First-principles data

Crystal; System; Theory; Remark; Initial-state O 1s binding-energy shift (relative to its element's mean in the defect-free film) [eV]; Initial-state O 1s binding-energy shift (relative to the same atom without the defect) [eV]
melt-quenched amorphous InGaZnO4 (quench rate 3 K/ps); "O atom (bonded to 1 In, 1 Ga and 1 Zn; 3.11 Å from the defect) at interstitial H (charge +1; as a hydroxyl; nearest metals Zn at 2.4 Å, In at 2.6 Å, In at 2.7 Å, Zn at 2.9 Å and Zn at 3.0 Å)"; r²SCAN; "not checked against measurements; a learned potential made the glass; without the cell's charged background, about 0.2 eV higher per unit of positive charge; with the core hole its sign may differ"; -0.75; -0.09